Computed values

crystal; space group; case; theory; remark; result
CrPtPd6; P4/mmm, no. 123; neutral palladium vacancy defect (site 1 of 2), simulation box of 32 atoms; HSE06; doubtful; net spin moment of the cell 8.695 μB
Sc2CoSnO6; R3, no. 146; substitutional sulfur on the oxygen site (site 1 of 2), 1 out of 24; PBEsol; doubtful; calculated widest gap near the Fermi level 0.679 eV
Mg2Cd4SeS4Te; Cm; -; HSE06; -; calculated band gap 1.86 eV
Zr2TiO6; P42/mnm, no. 136; (100) surface, 7.1 Å thick film; PBEsol; -; calculated smallest direct gap 2.779 eV
Ga2AlBAs4; P-42m, no. 111; -; r2SCAN; -; "calculated widest gap near the Fermi level 0.789 eV; calculated gap between filled and empty levels 0.789 eV"
Sc3ZnAl3Si2; P-62m, no. 189; -; PBEsol; -; "density of states within about 0.2 eV of the Fermi level 0.531 states/eV per atom; shear modulus (Hill average) 64.00 GPa; Young's modulus (Hill average) 158.4 GPa; elastic constant C11 177.2 GPa; elastic constant C12 65.18 GPa; elastic constant C13 62.89 GPa"
AgAu3Sn; C2/c, no. 15; (110) surface, 9.1 Å thick film; OFR2; doubtful: it includes the strain energy of another functional's geometry; surface energy 0.70 J/m2
Al3InGa6P10; P1, no. 1; -; LDA; doubtful: it includes the strain energy of another functional's geometry; energy of mixing from In2Ga3P5 and Al2Ga3P5 in the Imm2 structure -0.312 meV/atom
Co2HfSi2; I4/mmm, no. 139; substitutional bismuth on the silicon site, 1 out of 10; r2SCAN; -; "lattice constant a 3.741 Å; lattice constant c 9.768 Å; mean distance from the doped site to its 5 nearest neighbours 2.490 Å; change in volume per atom 4.590 %"
WRu3Ge4; R3, no. 146; -; PBEsol; -; density of states within about 0.4 eV of the Fermi level 0.614 states/eV per atom
Ni2GaS3; Cc, no. 9; neutral sulfur on the nickel site (site 1 of 2), relative to the pure elements, supercell of 36 atoms; MACE-MPA-0 (machine-learned potential); -; defect formation energy 1.82 eV
CaCuAl; P31m, no. 157; substitutional gallium on the aluminum site, 1 out of 9; r2SCAN; -; "lattice constant a 7.017 Å; lattice constant c 4.171 Å; mean distance from the doped site to its 6 nearest neighbours 2.770 Å; change in volume per atom -0.254 %"
cubic tripotassium bismuthide; -; -; HSEsol; -; "calculated widest gap near the Fermi level 0.664 eV; calculated gap between filled and empty levels 0.664 eV"
BaIr2Ga9; P6/mmm, no. 191; substitutional platinum on the iridium site, 1 out of 4; SG4; -; density of states within about 0.4 eV of the Fermi level 0.226 states/eV per atom
BaMnCO3F2; P63/m; N substituting for O, 1 in 18; PBEsol; doubtful; calculated widest gap near the Fermi level 0.826 eV
W3Mo; I4/mmm; (100) surface, 4.5 Å film; HSE06; doubtful: it includes the strain energy of another functional's geometry; surface energy 3.45 J/m2